Simulation summary

* InVO4-V, +1% isotropic strain within the (100) plane: HLE17 computed smallest direct gap 1.607 eV
* Hf2SnSe6 [C2/m], under +1.8% shear between [010] and [100]: HSE computed smallest direct gap 1.482 eV
* HfSSe [P63mc], under uniaxial strain of -0.75% in the [1-100] direction: DD-RSH-CAM computed smallest direct gap 2.257 eV
* scheelite-type BaWO4, under uniaxial strain of -3.6% in the [001] direction: WC computed smallest direct gap 4.687 eV
* B2Cl3I3 [P-6], at 1 GPa: r²SCAN computed smallest direct gap 3.237 eV
* AsCl5 [C2/m], at 1 gigapascals: r²SCANh computed smallest direct gap 2.256 eV
* ZnPb4SeTe4 [Imm2]: vdW-DF2 computed smallest direct gap 0.591 eV
* Ca2Sr2SiGe [P-4m2]: HSE12s computed smallest direct gap 0.800 eV